Calculated properties

compound & symmetry & case & functional & remark & A$_{iso}$(²⁹Si) [MHz] & anisotropic HF interaction constant b for ²⁹Si (defined by A∥ = a + 2b) [MHz] \\
\hline
4H-SiC & P6$_3$mc & defect pair of O in an interstitial position and a Be dopant on a Si site (O$_{\mathrm{i}}$–Be$_{\mathrm{Si}}$), 4H polytype, charge -1, spin 1/2, on the quasi-cubic site of Si, about Cs symmetry, nucleus: Si with 1 O at 1.67 Å and 3 C at 1.83 to 1.87 Å, 2.49 Å from the atom with the most spin & DD-PBE0 on HSE06 geometries & the isotropic part lacks core polarization & -49.3 & -2.26 \\
diamond cubic Si & Fd-3m & S on Si's site next to interstitial Ni, charge +1, spin 1/2, about C1 symmetry, nucleus: Si with 4 Si at 2.34 to 2.35 Å, 5.23 Å from the atom with the most spin & HSE06 hybrid DFT & the isotropic part lacks core polarization & -19.4 & -1.39 \\